Calculated properties

Compound  Symmetry  Functional  Remark  Enthalpy of formation [eV per atom]
Sn5Ti3O16  C2  r²SCAN  -  -2.42
Sc5Ir4In  P4/mmm  GGA-PBEsol  -  -0.91
HgP2  Pna2_1  r²SCAN  -  -0.01
Pd6SnTe2  I4mm  optB88-vdW  doubtful: it includes the strain energy of another functional's geometry  -0.26